Calculated properties

MgZrTiO5 (Amm2), N substituting for O (next to 2 Mg and 2 Ti), 10% N; PBE0; theoretical energy separation between the highest filled and lowest empty states: 2.784 eV; M<sub>tot</sub> per cell: 1 μB; highest spin moment of any atom: 0.556 μB
trigonal Pb<sub>2</sub>SnSeTe<sub>2</sub> (P-3m1), (10-10) facet, 7.8 Å thin film; HSE06; theoretical electronic band gap: 1.11 eV
orthorhombic SnO<sub>2</sub> (Cmmm), (110) biaxial strain, ε<sub>∥</sub> = -2.4%; r2SCAN; theoretical largest E<sub>g</sub> near the Fermi energy: 1.716 eV; theoretical energy separation between the highest filled and lowest empty states: 1.716 eV; vs experiment: unstrained SnO2 (phase not stated): band gap 3.6 eV (bulk, approximate)
CoPtNi (P3m1), Cu substituting for Pt, 1 in 9; r2SCAN (remark: doubtful: it includes the strain energy of another functional's geometry); energy of substitution: 0.24 eV
Cd3SSe2 (I-4m2); PBE; atomic volume: 28.5 Å³ per atom
monoclinic H<sub>2</sub>MnO<sub>2</sub> (C2/m), Cu<sub>Mn</sub>, sublattice concentration 1/6; HSE06 (remark: doubtful); theoretical largest E<sub>g</sub> near the Fermi energy: 1.396 eV
corundum-type In<sub>2</sub>S<sub>3</sub>; WC; modulus of rigidity (Hill average): 23.84 GPa; E<sub>Hill</sub>: 64.89 GPa; elastic stiffness constant C<sub>11</sub>: 124.7 GPa; elastic stiffness constant C<sub>12</sub>: 72.24 GPa; elastic stiffness constant C<sub>13</sub>: 52.36 GPa; elastic stiffness constant C<sub>33</sub>: 105.3 GPa
Sc5InN6 (P2/m), neutral In-on-Sc antisite (site 2 of 3), 24-atom cell, from the pure elements; PET-OMat-S (machine-learned potential); formation enthalpy: 4.79 eV